Computed values

Compound; Case; Method; Remark; Local s spin magnetization inside the PAW sphere [electrons]; np↑ − np↓ within the atomic PAW sphere [electrons]
reduced-density amorphous InGaZnO4 (ρ = 5.24 g cm⁻³); "O atom (neighbours Ga at 1.84 Å (which has 4 O), Zn at 1.86 Å (3 O), In at 2.17 Å (4 O); 2.33 Å from the defect) at an O vacancy (charge +1; the missing O was bonded to 1 In and 3 Zn; nearest metals In at 1.9 Å, Zn at 2.3 Å, Zn at 2.3 Å, Zn at 2.5 Å and Ga at 3.8 Å)"; HSE06 on r²SCAN geometries; "a learned potential made the glass; this form is never the stable one in HSE06"; 0.010; 0.049